Calculated properties

According to LDA, ZrTiNi4Si12 [C2/m, monoclinic] has a DOS within ~0.4 eV of E_F of 0.436 states/eV per atom.
According to GGA-PBEsol, a neutral missing Ag atom (v(Ag)) in Ag3Te [Pm-3m, cubic] (32-atom simulation cell) has a DOS within ~0.4 eV of E_F of 0.233 states/eV per atom.
According to r²SCAN, Lu on the Ti site (Lu(Ti)) (3-fold site) in ε-titanium monoxide (substituted fraction x = 1/18) has a substitutional energy of 0.28 eV.
According to r²SCAN, the (100) surface of Hg3ZnSe4 [I-42m] (9.0 Å film) has a computed direct gap E_g,dir of 1.072 eV.
At the MS1 level, HfZr3CN3 [P4mm] shows a DOS within ~0.4 eV of E_F of 0.284 states/eV per atom.
At the HSE06 level, a (110)-oriented surface of Hf2CuGe [P21/m, monoclinic] (9.0 Å thick film) shows a DOS within ~0.2 eV of E_F of 0.752 states/eV per atom.
According to r²SCAN+SOC, a neutral Ag antisite on the Sn site (Ag(Sn)) in Ag2SnSb [P21/m, monoclinic] (32-atom simulation cell) has a DOS within ~0.4 eV of E_F of 0.349 states/eV per atom.
According to HSE06, In on the Co site (In(Co)) in defect chalcopyrite cobalt thiogallate (In doping level: 20%) has a total magnetic moment per cell of 11 μB.
At the r²SCAN level, the (010) surface of CoZnSn [Ama2] (8.1 Å film) (remark: doubtful: the cells may be in different spin or electronic states, so their differences needn't come from the stated change) shows a surface energy of 1.04 J/m2.
According to PET-OMat-S (machine-learned potential), PdNiSn2 [P4mm, tetragonal] has a volume of 18.3 A^3/atom.
At the r²SCAN+D3(BJ) level, Pt2NiPdS8 [P-1] shows a DOS within ~0.4 eV of E_F of 0.248 states/eV per atom, a polycrystalline shear modulus in the Voigt-Reuss-Hill approximation of 32.66 GPa, an aggregate Young's modulus Y (VRH) of 79.66 GPa, a mixing enthalpy with respect to C2/m PtNiS4 and C2/m PtPdS4 of 2.123 meV per atom and a Poisson's ratio ν_H in the Hill approximation of 0.219.
According to GGA-PBEsol, Ta2CrFeRu2 [C2/m, monoclinic] has a ΔH_f of -0.17 eV per atom.
At the PET-OMat-S (machine-learned potential) level, Ba on the Sr site (Ba(Sr)) in SrMg2Pd [Cmcm, orthorhombic] (substituted fraction x = 1/8) shows a substitutional energy of 0.15 eV.
At the r²SCAN level, Sc on the Hf site (Sc(Hf)) (site 2 of 2) in Hf2Ta3VC6 [P3m1, trigonal] (substituted fraction x = 1/8) shows a DOS within ~0.4 eV of E_F of 0.275 states/eV per atom.
According to vdW-DF3-opt1, a neutral In antisite on the Ti site (In(Ti)) (next to 4 Sn and 8 Ti) in Ti5In2Sn [I4/mmm, tetragonal] (40-atom simulation cell) has a DOS within ~0.4 eV of E_F of 1.026 states/eV per atom.
Experiment gives MgSiO3 (enstatite, Pbca) a band gap of 8.8 eV (300 K, normal-incidence specular reflectance). At the LC-ωPBE level, akimotoite (magnesium metasilicate) [R-3, rhombohedral] shows a computed width of the largest electronic gap close to E_F of 14.09 eV and a computed HOMO-LUMO energy gap ΔE_HL of 14.09 eV.
At the vdW-DF3-opt2 level, Al on the Ga site (Al(Ga)) in Ti6Ga2P [P-62m, hexagonal] (substituted fraction x = 1/6) shows a DOS within ~0.4 eV of E_F of 0.988 states/eV per atom.
At the PET-MAD-S 1.6 (machine-learned potential) level, PdBiAs [P213, cubic] shows a volume of 22.0 A^3/atom.
At the AM05 level, a neutral missing Se atom (v(Se)) (site 2 of 3) in Mg2Zn4S3Se3 [Pm, monoclinic] (supercell size: 24 atoms, reference: pure elements) (remark: doubtful: it includes the strain energy of another functional's geometry) shows a formation enthalpy of 3.78 eV.
According to HISS, Hf4Zr2AlAs2 [Amm2, orthorhombic] has a computed bandgap energy of 0.00 eV.
According to LDA, a (0001)-oriented surface of Ag6Al [R-3, rhombohedral] (7.0 Å thick film) (remark: doubtful) has a DOS within ~0.2 eV of E_F of 0.347 states/eV per atom.
At the LDA level, a two-dimensional structure of GeSbSe [C2/m, monoclinic] (1 layer thick) shows a conduction band minimum below the vacuum level of 4.51 eV.
At the r²SCAN+D3(BJ) level, InGaS2Se [Cmc21] shows a harmonic average of the effective mass of holes over crystal directions of 0.840 m0.
According to r²SCAN+SOC, Cu2SiTe4 [P-42m, tetragonal] has a DOS within ~0.4 eV of E_F of 0.608 states/eV per atom.